{"formula": "amorphous In-Ga-Zn oxide (In:Ga:Zn = 2:1:3)", "case": "Zn atom (bonded to 4 O; 3.06 Å from the defect) at interstitial H (charge -1; as a hydroxyl; nearest metals Zn at 2.4 Å, Zn at 2.5 Å, In at 2.6 Å, In at 2.6 Å and In at 2.7 Å)", "xc": "LAK on r2SCAN geometries", "remark": "such values missed their lab check; a learned potential made the glass; metals trap two of the electrons, and in HSE06 such forms are almost never as stable as charge +1; includes a lasting rearrangement of the glass", "⁶⁷Zn quadrupole coupling constant (C_Q) [MHz]": 13.4}
{"formula": "Ta(N(CH3)2)(NH3) adsorbed on N-terminated ε-TaN(10-11)", "xc": "r2SCAN+rVV10//rev-vdW-DF2", "remark": "the same calculation in rev-vdW-DF2 missed its lab check", "ΔE_form (ref. Ta(s), CH4(g), NH3(g), H2(g)) [eV]": -0.07}
{"formula": "Al-for-Si substitution in the TiN(001)/a-SiO2/TiN(001) stack (excess O: 1.7 nm⁻²)", "case": "2.1 Å from the electrode's outer plane at interface 1, at a site bonded to 1 N + 3 O, 8.6×10¹³ per cm²", "xc": "r²SCAN", "remark": "one site in one model", "Bader charge transfer from defect to electrode, in electrons gained by the electrode": -0.57, "minimum bond length at the Al atom (Al–O bond) [angstrom]": 1.71, "aluminum Bader charge [e]": 2.56}
{"formula": "an NbOI2-type monolayer of NbOBr2", "case": "at +2% biaxial strain, uniform polarization reversal at fixed lattice", "xc": "GGA-PBEsol", "remark": "not checked against measurements", "switching barrier [meV per 8-atom cell]": 60.91}
{"formula": "wurtzite-type Ga0.75Sc0.25N with lutetium substituted on 12.5% of the cation sites", "case": "stress-free, one quasi-random Ga30Sc12Lu6N48 cell, single domain", "xc": "LDA", "remark": "not checked against measurements", "piezoelectric stress constant e33 [C/m2]": 2.37, "piezoelectric stress constant e31 [C/m2]": -0.65, "piezoelectric stress constant e15 [C/m2]": -0.25, "substrate-clamped piezoelectric coefficient (e31,f) [C/m2]": -2.25}
{"formula": "aqueous cleavage of the Hf-O bond of Hf(OH)3-OSi(OH)3 (a cluster model of a silicate of Hf) by water", "case": "3 further explicit waters, in pure water, hydrolysis", "xc": "PBE0-D3(BJ)/SMD//B3LYP-D4", "remark": "this method missed its lab check; the change with temperature is unreliable; the metal has fewer neighbors than in many solids, so may react far more easily than its film; the metal may hold too few waters; ωB97M-V's barriers on metals are below measured ones; forms with a further bridge, which can be much lower, were left out", "log10 of the per-bond transition state theory rate in s⁻¹ at 80 °C in pure H2O": 6.2, "log10 of the per-bond transition state theory rate in s⁻¹ at 160 °C in pure H2O": 7.3}
{"formula": "gaseous C2F5I⁺", "case": "doublet, cation of: pentafluoroiodoethane", "xc": "ωB97X-D3(BJ)", "shortest bond distance r(C–F) [angstrom]": 1.302, "longest C–F bond distance [angstrom]": 1.336, "C–C separation [angstrom]": 1.565, "length of the C–I bond [angstrom]": 2.295}
{"formula": "α-AlF3(01-12) with an added AlF3 monomer", "case": "reaction Al* + 3 F* + 2 H(Me2amd)(g) → AlF(Me2amd)2(g) + 2 HF(g) (Me2amd = N,N'-dimethylacetamidinate) at the added Al atom (originally bonded to 5 F), 1.92 nm² cell", "xc": "HSE06-D3(BJ)//r2SCAN+rVV10", "remark": "r2SCAN+rVV10 missed its lab check on which materials etch", "overall reaction energy, normalised to the number of atoms removed [eV]": 3.26}
{"formula": "amorphous In-Zn oxide (In:Zn = 1:5)", "case": "O atom (bonded to 1 In and 3 Zn; 3.15 Å from the defect) at interstitial H (charge +1; as a hydroxyl; nearest metals Zn at 2.5 Å, Zn at 2.5 Å, Zn at 2.6 Å, Zn at 2.7 Å and Zn at 2.8 Å)", "xc": "HSE06 on r2SCAN geometries", "remark": "such values missed their lab check; a learned potential made the glass; includes a lasting rearrangement of the glass", "¹⁷O quadrupolar coupling constant C_Q [MHz]": 2.65}
{"formula": "gaseous B(OEt)2", "case": "name: diethoxoboron", "xc": "ωB97X-D3(BJ)", "B partial atomic charge (Hirshfeld) [e]": 0.15, "Hirshfeld charge on each ethoxo ligand [e]": -0.07, "Hirshfeld Nα − Nβ for the B atom": 0.77, "lowest Hirshfeld spin population on one ethoxo ligand": 0.10, "highest Hirshfeld spin population on one ethoxo ligand": 0.14}
{"formula": "2H-molybdenum(IV) selenide", "case": "tantalum interstitial defect, in the growth that favours it most, with chemical potentials relative to the elements of -0.58 eV for Ta", "xc": "r2SCAN+rVV10 with HSE06 band edges", "remark": "a lower state may be missing; an unsure finite-size correction; not checked against measurements", "E_f(q = +5, EF = E_VBM) [eV]": 3.73, "E_f(q = +4, EF = E_VBM) [eV]": 3.28}
{"formula": "Mo (110), bare", "case": "reaction Mo(PhEt)2 → Mo(PhEt)* + PhEt* (Mo(PhEt)2 = bis(ethylbenzene)molybdenum) at a full inhibitor layer of butylphosphonic acid (bound by BuPO3H2 → PC4H10O3* + ½ H2; 5.9 per nm²), less one molecule per cell,, 1.54 nm² cell, gas at 10 Pa", "xc": "transition-state theory on optB88-vdW//r2SCAN+rVV10", "remark": "not checked against measurements; a structure isn't fully relaxed; a surface atom is drawn up, over an unknown barrier; from a constrained structure, not a true saddle; its electronic state is in doubt; the inhibitors move aside, over an unknown barrier; the reference layer relaxed to a lower form; with estimated vibrations", "log10(k/s⁻¹) from the adsorbed state at 250 °C": -68.1}
{"formula": "pristine TiN(100)", "case": "bis(ethylbenzene)molybdenum adsorbed on a full inhibitor layer of butylphosphonic acid (bound by BuPO3H2 → PC4H10O3* + ½ H2; 5.6 per nm²), less one molecule per cell,, 1.78 nm² cell", "xc": "transition-state theory on r2SCAN+rVV10", "remark": "not checked against measurements; its electronic state is in doubt; with estimated vibrations", "log10 k_des (k_des in s⁻¹) for desorption of the intact molecule at 150 °C": 12.9}
{"formula": "gas-phase reaction Zr(MeCp)(OiPr)3 → Zr(MeCp)(OiPr)2 + OiPr", "xc": "a collision-limit estimate on PBE0-D3(BJ)", "remark": "not checked against measurements", "log₁₀ of the upper-bound high-pressure-limit rate coefficient in s⁻¹ at 200 °C": -28.2, "log₁₀ of the upper-bound high-pressure-limit rate coefficient in s⁻¹ at 300 °C": -19.7, "log₁₀ of the upper-bound high-pressure-limit rate coefficient in s⁻¹ at 400 °C": -13.8}
{"formula": "V grown pseudomorphically on Re(0001)", "case": "1 monolayer", "xc": "r2SCAN+rVV10", "work function [eV]": 4.59, "shortest interfacial bond length to substrate Re [angstrom]": 2.43, "mean Bader charge per first-layer atom [e]": 0.39, "abs(ms) per atom in the topmost layer, Hirshfeld partitioning [μB]": 0.31, "εd − EF (top layer) [eV]": 0.50}
{"formula": "a-InGaZnO4 model prepared by cooling at 3 K/ps", "case": "O atom (of a hydroxyl; neighbours Zn at 1.99 Å (which has 5 O), Zn at 2.00 Å (4 O), In at 2.24 Å (7 O); H at 0.984 Å; 0.98 Å from the defect) at interstitial H (charge -1; as a hydroxyl; nearest metals Ga at 2.4 Å, Zn at 2.5 Å, Zn at 2.6 Å, In at 2.7 Å and In at 2.8 Å)", "xc": "r²SCAN", "remark": "not checked against measurements; a learned potential made the glass; metals trap two of the electrons, and in HSE06 such forms are almost never as stable as charge +1; includes a lasting rearrangement of the glass; without the cell's charged background, about 0.2 eV higher per unit of positive charge; with the core hole its sign may differ", "initial-state ΔBE(O 1s) vs. the O mean in the defect-free film [eV]": 0.53, "initial-state O 1s core-level shift (CLS) from the same atom's binding energy in the pristine structure [eV]": 0.23}
{"formula": "trigonal Cu2Al3", "sg": "P-3m1", "case": "0.2 at.% excess Al", "xc": "r2SCAN + transition-state theory with r2SCAN vibrations", "remark": "this method missed its lab check on diffusion in compounds; a lower path may exist", "in-plane (basal) diffusion activation energy Q at 300 °C for net transport of entire formula units (not tracer diffusion) [eV]": 1.47, "log10[Df.u. (cm² s⁻¹)] for net mass transport, not tracer diffusion, at 100 °C, ⊥ c": -20.9, "log10[Df.u. (cm² s⁻¹)] for net mass transport, not tracer diffusion, at 300 °C, ⊥ c": -14.1, "log10[Df.u. (cm² s⁻¹)] for net mass transport, not tracer diffusion, at 400 °C, ⊥ c": -12.2, "pre-exponential factor of the net-transport (non-tracer) diffusion coefficient of whole formula units in the basal plane [cm²/s]": 0.07, "diffusional activation volume, net transport of stoichiometric formula units rather than tracer, in-plane (basal) [atomic volumes]": 1.00}
{"formula": "polar orthorhombic (Pca21) Hf0.5Zr0.5O2 with Y on 3.12% of the cation sites, Ga on 3.12% of the cation sites and compensating vacancies on 1.56% of the O sites", "case": "stress-free, one quasi-random Hf15Zr15YGaO63 cell", "xc": "HSE", "remark": "not checked against measurements", "unit-cell edge length a [angstrom]": 5.253, "lattice parameter b [angstrom]": 5.052, "c-axis lattice constant [angstrom]": 5.084}
{"formula": "zinc-blende SiC (3C, F-43m) with 3.7% Sn substitution on the C sublattice (1.8×10²¹ dopants/cm³)", "case": "periodic array of neutral dopants, at the undoped r2SCAN lattice", "xc": "r²SCAN", "remark": "not checked against measurements", "mean Δa/a0 (free cell) [%]": 1.473, "Δa/a per unit doping concentration [Å3]": 8.22, "calculated strain-only band gap change ΔEg on doping [eV]": 0.029}
{"formula": "bare rutile TiO2(110)", "case": "etch step Cl2(g) → Cl (on 1 O) + Cl (on 1 Ti) (Cl2 breaking its Cl-Cl bond), 1.15 nm² cell", "xc": "RPBE//r2SCAN+rVV10", "remark": "not checked against measurements; sensitive to the slab's thickness", "activation energy from the adsorbed state [eV]": 0.85, "transition-state energy relative to the separated reactants [eV]": 1.10, "reverse activation energy [eV]": 0.88, "overall activation barrier (maximum energy increase from any state to a subsequent one) [eV]": 1.10}
{"formula": "HfO2/SiO2 on Si0.75Ge0.25(001) strained to Si", "case": "Si atom (bonded to 1 O at 1.69 Å and 2 Ge at 2.46 to 2.47 Å; 0.0 Å from the defect's centre; at the Si0.75Ge0.25/SiO2 interface at the channel's lower face) at a Si dangling bond (backed by two Ge and one O) (charge -1; at the Si0.75Ge0.25/SiO2 interface at the channel's lower face) in a stack", "xc": "HSE06 ΔSCF", "remark": "atoms' shifts narrowly missed their lab check; one small model of the interface; the alloy is an ordered stand-in; the frozen core made Si's shifts 12% too large in test molecules", "Si 2p BE shift (reference: mean line position inside defect-free Si0.75Ge0.25) [eV]": -0.42}
{"formula": "InAs", "sg": "F-43m", "case": "30° Shockley partial, Burgers vector 1/6⟨112⟩, line along ⟨110⟩, glide plane (111), core structure: glide set, with its core atoms paired along the line, dipole array with cores 21 Å apart", "xc": "r²SCAN", "remark": "not checked against measurements", "minimum relative change in atomic Voronoi volume at the As core, relative to bulk [%]": -4.6, "maximum change in atomic Voronoi volume relative to bulk at the As core [%]": 8.7}
{"formula": "cubic carborundum", "sg": "F-43m", "case": "Bi_Si at the (110) APB, after sliding sideways from the ideal structure, charge +1", "xc": "PBEsol on r2SCAN geometries", "remark": "not checked against measurements; the reference site may not be converged", "E_seg at the site nearest the fault plane, negative for binding [eV]": -0.758}
{"formula": "cleavage of the Si-N bond in Si(NH2)3-NHSiH3 (Si3N4 cluster model) by aqueous HF in the presence of acetic acid", "case": "3 further explicit waters, etchant at 1 mol/L, its parts already together, associative path", "xc": "ωB97M-V/C-PCM//B3LYP-D4", "remark": "this method missed its lab check; probably overstates the barrier, as another protonated group would leave first; ωB97M-V's Si-N barriers are far below those from measured etch rates", "overall free-energy barrier ΔG‡ (25 °C, largest climb from the reactants or any earlier minimum) [kJ mol⁻¹]": 31.1, "log10 of the Eyring rate constant per bond (s⁻¹) at 25 °C and 1 M preassociated etchant": 7.3}